Calculated properties

crystal & symmetry & system & functional & lowest plasmon energy for the most conductive or the average polarisation [eV] \\
\hline
SrTl$_3$ intermetallic & Pm-3m & wavelength: 532, thickness: 10 & PBEsol, for the best-conducting or the mean polarisation & 9.64 \\